Within RPBE//r2SCAN+rVV10, the reaction Cl* + H* → HCl(g) (recombinative desorption) at the two atoms of one dimer (Ge-Cl and Ge-H) on otherwise H-terminated Ge(001)-2×1 with −1.5% in-plane strain (2.48 nm² cell) (remark: not checked against measurements) is found to have an energy of reaction to the separated products of 1.41 eV, a pre-desorption reaction energy (to adsorbed products) of 1.45 eV and a desorption energy of the gas-phase product of -0.04 eV. the surface reaction CCCCC_ads → CCC_ads + C2_ads at the Al-terminated (001) surface of θ-CuAl2 was studied in RPBE//rev-vdW-DF2 (remark: not checked against measurements; the surface itself rearranges), where its reaction energy for separately adsorbed reactants and products equals 0.56 eV. Within optB88-vdW//rev-vdW-DF2, the loss of one F atom from adsorbed AlFI3 to the Al/Rh-terminated RhAl(110) surface, leaving AlI3* and F* (remark: this method puts whole depositions too far uphill; an adsorbate has partly split) is found to have a reaction energy for separately adsorbed reactants and products of 1.05 eV. bond scission in adsorbed SiBrCl yielding SiBr* + Cl* on the Si/Ti-terminated (131) plane of the C54 polymorph of TiSi2 (Miller indices for a < b < c) was studied in RPBE//rev-vdW-DF2 (remark: not checked against measurements), where its reaction energy for separately adsorbed reactants and products equals 0.23 eV. The reaction Ge (second layer) + Si (top layer) → Ge (top layer) + Si (second layer) (direct exchange between the top two layers; the two bonded atoms swap places directly, with no adatom or vacancy to help) on H-covered Si(001)-2×1, strained by +1.5% in its plane (2.44 nm² cell) was studied in r2SCAN+rVV10 (remark: not checked against measurements; a bare dimer is flat rather than buckled in some state; on this stretched face a flat dimer may be lower), where its reaction energy ΔE equals 0.12 eV. the surface step SiCl3OC(CH3)(CHC(CH3)(O))* → acac* + SiCl3* on the Ni/Si-terminated NiSi(111) surface (acac: acetylacetonate) was studied in optB88-vdW//rev-vdW-DF2 (remark: not checked against measurements; a lower, chelated state may have been missed), where its reaction energy for separately adsorbed reactants and products equals -0.76 eV. Within optB88-vdW//r2SCAN+rVV10, the reaction SiH3(nBu) → C4H11Si* + H* (by C-H scission, with the H going to the surface's N; SiH3(nBu) = butylsilane) on clean TiN (100) facet (1.16 nm² cell) (remark: not checked against measurements) is found to have a reaction energy before product desorption, relative to the separated reactants, with the surface annealed of 0.06 eV. the dissociation step *CCO → *CO + *C on the (0001) facet of Co was studied in optB88-vdW//rev-vdW-DF2 (remark: not checked against measurements), where its reaction energy for separately adsorbed reactants and products equals -0.12 eV. Within r2SCAN+rVV10//rev-vdW-DF2, the dissociation of adsorbed CH3CHCH2 into adsorbed CH3CHCH and H on Cu(111) (remark: not checked against measurements) is found to have a reaction energy for separately adsorbed reactants and products of 0.39 eV. Within RPBE//rev-vdW-DF2, the reaction IrCp(CO)* → Ir(CO)* + (Cp)* on Si-terminated IrSi(011) (axes b < a < c) (remark: this method puts whole depositions too far uphill) is found to have a reaction energy for separately adsorbed reactants and products of -0.45 eV. Within optB88-vdW//rev-vdW-DF2, the reaction NH3* → NH2* + H* on Ir(111) precovered with 1.9 (EtCp) per nm² (1.61 nm² cell) (remark: not checked against measurements) is found to have a reaction energy for separately adsorbed reactants and products of 0.41 eV. The reaction O-[C5H13O2Si]* + Hf(NMe2)4 → O-Hf(NMe2)3* + [C5H13O2Si]NMe2 (Hf(NMe2)4 = tetrakis(dimethylamido)hafnium) at a full inhibitor layer of trimethoxy(propyl)silane (bound by Si(nPr)(OMe)3 + H* → SiC5H13O2* + CH4O; 2.0 per nm²) on a-TiO2 with a surface OH coverage of 4.1 per nm² (1.46 nm² cell) was studied in r2SCAN+rVV10 (remark: not checked against measurements; one patch of a glass that a learned potential made), where its adsorbed-product state energy with respect to the isolated reactants equals -1.04 eV. The reaction Hf(NMe2)4 → C8H23HfN4* + H* (by C-H scission; Hf(NMe2)4 = tetrakis(dimethylamido)hafnium) at a full inhibitor layer of 1,3-dimethylimidazol-2-ylidene (bound by IMe → C5H7N2* + ½ H2; 3.8 per nm²) on pristine Ru(0001) (1.57 nm² cell) was studied in optB88-vdW//r2SCAN+rVV10 (remark: not checked against measurements; a product has no bond to the surface, and might desorb), where its adsorbed-product state energy with respect to the isolated reactants equals 0.42 eV. Within optB88-vdW//rev-vdW-DF2, the dissociation of adsorbed SiH2I2 into adsorbed SiHI2 and H on Mo(111) (remark: not checked against measurements) is found to have a reaction energy for separately adsorbed reactants and products of -2.17 eV. The reaction MoO2Cl2 → MoO2Cl* + Cl* at a full inhibitor layer of butanethiol (bound by BuSH + OH* → C4H9S* + H2O; 5.2 per nm²), less one molecule per cell, on a-InGaZnO4 with a surface OH coverage of 6.9 per nm² (1.16 nm² cell) was studied in HSE06-D3(BJ)//r2SCAN+rVV10 (remark: not checked against measurements; one patch of a glass that a learned potential made; the slab has a lower form), where its adsorbed-product state energy with respect to the isolated reactants equals -1.25 eV. the reaction Al(acac)(CH3)* → Al(acac)* + CH3* on Rh(211) (acac: acetylacetonate) was studied in r2SCAN+rVV10//rev-vdW-DF2 (remark: this method puts whole depositions too far uphill; the slab's lower magnetic state isn't used), where its reaction energy for separately adsorbed reactants and products equals -0.40 eV. The ligand transfer F* + HBr → Br* + HF, which hands Br to a top Zr atom (originally bonded to 5 F and 3 O) on m-ZrO2(-111) fluorinated to 18.0 F per nm² (1.33 nm² cell) was studied in r2SCAN+rVV10 (remark: not checked against measurements; the ligand ends on another atom; the starting site has a lower form; the surface is metastable, as it has a lower form), where its overall reaction energy, separated reactants to separated products equals 0.35 eV. Within r2SCAN+rVV10, the ligand transfer F* + BCl3 → Cl* + BFCl2, which hands Cl to a top Al atom (originally bonded to 6 F; already with 2 Cl in place of as many F) on α-AlF3(01-12) at its sixfold-coordinated site (1.92 nm² cell) (remark: not checked against measurements; the product has a lower form) is found to have an overall reaction energy, separated reactants to separated products of 2.27 eV and a desorption energy of the volatile product of 0.66 eV. The etch step (*Si)SiF3 + HCl(g) → *SiH + SiClF3(g) (HCl breaking the last Si-Si back bond; once the site has reacted with 2 HF) on Si(100)-(2×1):H with one H on each dimer atom (1.18 nm² cell) was studied in HSE06-D3(BJ)//r2SCAN+rVV10 (remark: not checked against measurements; other bonds change too), where its reaction energy from the separated reactants to the adsorbed products, before desorption equals -0.30 eV. Within r2SCAN+rVV10, the reaction SiMe2(tBu)(NMe2) → SiMe2(tBu)* + NMe2* (SiMe2(tBu)(NMe2) = (tert-butyl)(dimethylamino)dimethylsilane) on a-Al2O3 with a surface OH coverage of 7.2 per nm² (1.11 nm² cell) (remark: not checked against measurements; one patch of a glass that a learned potential made; other bonds change too; the slab has a lower form) is found to have an adsorbed-product state energy with respect to the isolated reactants of -1.02 eV. Within r2SCAN+rVV10//rev-vdW-DF2, the fragmentation of surface-bound SiI3N(C(CH3)(NCH(CH3)2))(CH(CH3)2) into surface-bound SiI2N(C(CH3)(NCH(CH3)2))(CH(CH3)2) and one I adatom on silicon-terminated NiSi2(111) (remark: not checked against measurements; a lower, chelated state may have been missed) is found to have a reaction energy for separately adsorbed reactants and products of -1.76 eV. the elementary step MoOCl3* + * → MoCl3* + O* on tetragonal MoSi2(112) with Si termination was studied in RPBE//rev-vdW-DF2 (remark: this method puts whole depositions too far uphill), where its reaction energy for separately adsorbed reactants and products equals -1.28 eV. The reaction O-[C3H9Si]* + Mo(NMe2)4 → O-Mo(NMe2)3* + [C3H9Si]NMe2 (Mo(NMe2)4 = tetrakis(dimethylamido)molybdenum) at a full inhibitor layer of (dimethylamino)trimethylsilane (bound by SiMe3(NMe2) + H* → SiC3H9* + C2H7N; 2.8 per nm²) on a-SiO2 with a surface OH coverage of 4.1 per nm² (1.45 nm² cell) was studied in HSE06-D3(BJ)//r2SCAN+rVV10 (remark: not checked against measurements; its electronic state is in doubt; one patch of a glass that a learned potential made; the slab has a lower form), where its adsorbed-product state energy with respect to the isolated reactants equals 1.48 eV. Within rev-vdW-DF2 on r2SCAN+rVV10 geometries, the reaction Al-O + HF → Al-F + H-O of one molecule with one Al-O bond in Al2SiO5 (amorphous) (at one 1.72 Å bond picked for a low transition state, with the attacked Al bonded to 4 O, and the leaving O to 1 Si and 1 Al at an angle of 121° to the bond) (remark: the same calculation in r2SCAN+rVV10 missed its lab check on reaction energies; a learned potential made the glass; other bonds change too; the search is unsure in glasses with a metal; the attacked bond doesn't fully break) is found to have an overall reaction energy from the free gas molecule and guest-free glass to the product (negative if downhill) of -1.42 eV.